Computed values

At the rev-vdW-DF2 level, orthorhombic Cs2TiS3 (No. 63) shows a net moment of 0.00 μB per atom. According to r²SCAN+rVV10, monoclinic NbNi3Se5 (No. 12) has a net moment of 0.03 μB per atom.